Within DFT-r2SCAN, a Zn atom (bonded to 5 O; 3.81 Å from the defect) at interstitial H (charge -1; as a hydroxyl; nearest metals Zn at 2.4 Å, Ga at 2.5 Å, Zn at 2.5 Å, Zn at 2.5 Å and Ga at 3.0 Å) in amorphous Ga-Zn oxide (Ga:Zn = 1:2) (remark: such values missed their lab check; a learned potential made the glass; metals trap two of the electrons, and in HSE06 such forms are almost never as stable as charge +1) is found to have a QCC C_Q for Zn-67 of 13.3 MHz and an EFG tensor asymmetry of 0.65.
Within LAK on r2SCAN geometries, a Zn atom (bonded to 4 O at 1.89 to 2.01 Å) in amorphous In-Zn oxide (In:Zn = 1:5) (defect-free, quenched sample 2) (remark: such values missed their lab check; a learned potential made the glass) is found to have a QCC C_Q for Zn-67 of -22.0 MHz.